Simulation summary

Within r²SCAN+rVV10, an InSb(110)/orthorhombic BaTiO3(010) stack is found to have a work of separation W_sep of 0.60 J m⁻², a minimum interfacial distance of 2.14 Å and an interface dipole of 0.65 eV.

a Cd(10-10) contact on ZnGeP2(101) was studied in r²SCAN+rVV10 with HSE06 band edges (remark: this method failed a lab check: a barrier's change between two metals on one substrate), where its n-type Schottky barrier height equals 1.14 eV and its p-type Schottky barrier height equals 0.73 eV.

Within r²SCAN+rVV10, Pnnm NiSb2(110) on C2/c Bi2Se3O10(100) is found to have a minimum interfacial distance of 1.93 Å and an interface dipole of -1.59 eV.

Within r²SCAN+rVV10, a tetragonal ZrO2(001)/RuP2(101) stack is found to have a work of separation W_sep of 1.32 J m⁻², a minimum interfacial distance of 1.70 Å and an interface dipole of -0.65 eV.

As substituting for Si at the TiC(111)/4H-SiC(000-1) interface (3.05×10¹⁴ per cm²) was studied in DFT-HSE06 (remark: a nearly equal site gives another shift; an idealized interface; the same calculation in r2SCAN failed its lab check on Si and Ge), where its E(X_Si, interior of 4H-SiC) − E(X, main interface site) equals 0.12 eV, its ΔE(X_Si, 4th atomic layer of 4H-SiC) vs. main interface site equals 0.00 eV and its energy change on moving the impurity from the main interface site to a substitutional Si site in the second atomic plane of 4H-SiC equals 0.06 eV.

Within r²SCAN+rVV10, a PtSi(101)/As2O5(100) stack is found to have a minimum interfacial distance of 1.64 Å and an interface dipole of -1.05 eV.

an YAu/c-BN(001) stack was studied in DFT-r2SCAN, where its areal energy density of the interface equals 2.22 J m⁻².

In0.1875Al0.25Ga0.5625N/GaN on GaN(0001) was studied in HSE06 + spin-orbit coupling (remark: this method failed a lab check: barrier for holes), where its valence band step from the second layer to the first layer equals -0.030 eV.